- TiTa2Be9 (R-3m): r²SCAN shortest Be–Be distance 2.16 Å, Ta–Be nearest-neighbor distance 2.59 Å, Ti–Be nearest-neighbor distance 2.62 Å
- InPt₃B (R3̄m, No. 166): r²SCAN K_0 141 GPa
- CsInGa2Cl8 (P-3): r2SCAN+rVV10 zz component of the Cs electric-field-gradient tensor in its principal axis system 1.13 ×10²¹ V/m², electric field gradient asymmetry η at the cesium nucleus 0.00, unsigned quadrupole coupling constant (QCC) of Cs 0.094 MHz, maximum cesium nuclear quadrupole resonance (NQR) frequency 0.020 MHz, zz component of the In electric-field-gradient tensor in its principal axis system -2.72 ×10²¹ V/m², electric field gradient asymmetry η at the indium nucleus 0.00
- V₂TaSe₆ (C2/m, No. 12): r2SCAN+rVV10 net magnetization 0.17 T, spin polarization at E_F 50 %